DFT results

Within PBEsol on HSE06 geometries, the Cu<sub>Mg</sub> defect in MgO (charge 0, spin 1/2, about D4h symmetry) is found to have an integrated spin density summed over all Cu sites of 0.60 electrons, an integrated spin density summed over all Mg sites of 0.01 electrons and an integrated spin density summed over all O sites of 0.38 electrons.